Within r²SCAN, vacancy-mediated Sc diffusion in TiN in Fm-3m, cubic (substitutional on the Ti site, paired with V_Ti) is found to have a Bader charge on Sc at the saddle point of 1.80 e, a magnetic moment of Sc at the transition state of 0 μB, a defect relaxation volume in the saddle-point configuration of 4.8 Å³ and a d<sub>min</sub>(Sc-N) at the TS of 1.92 Å.